Compound & Space group & Theory & Maximum local spin magnetic moment μ$_{spin}$ within a sphere [Bohr magnetons] \\
\hline
Ba2PbIrO6 & C2/m & r2SCAN & 1.16 \\